DFT results

When NaCdBr₃ (R3̄, no. 148) is calculated with PBEsol, the C33 is 31.20 GPa, the C44 is 7.97 GPa, the VRH Poisson's ratio is 0.356, the polycrystalline longitudinal sound velocity is 2.841 km s⁻¹, the polycrystalline transverse sound velocity is 1.342 km s⁻¹ and the elastic-constant Debye temperature TD is 146.9 K.

We ran HSE06 on In₈N₄P₂SbAs (Cm, no. 8) and found that its average volume per atom is 21.3 Å3/atom.